With PET-MAD corrected by r2SCAN, by classical dynamics, we obtain for perovskite KZnF3 (space group Pm-3m) (element: F, temperature: 800, vacancies: 2) a log10 of F's tracer diffusion coefficient (or its upper limit) at 800 K with 2% of its sites empty, in dynamics under a potential corrected by DFT of -6.75 cm²/s, a log10 of F's ionic conductivity (or its upper limit) at 800 K with 2% of its sites empty, in dynamics under a potential corrected by DFT of -1.56 S/cm and an activation energy of F's diffusion with 2% of its sites empty, in dynamics under a potential corrected by DFT of 0.44 eV.